DFT results

formula	system	theory	remark	initial-state chemical shift of the Ga 1s binding energy from its mean in the defect-free film [eV]	ΔEB(Ga 1s, initial state) with respect to the same site in the defect-free cell [eV]
amorphous InGaZnO4 cooled from the melt at 3 K/ps	Ga atom (bonded to 5 O; to 4 O without the defect; 2.34 Å from the defect) at interstitial H (charge +1; as a hydroxyl; nearest metals Ga at 2.3 Å, Ga at 2.4 Å, In at 2.6 Å, Ga at 3.0 Å and Ga at 3.0 Å)	r²SCAN	not checked against measurements; a learned potential made the glass; without the cell's charged background, about 0.2 eV higher per unit of positive charge; with the core hole its sign may differ	0.33	0.38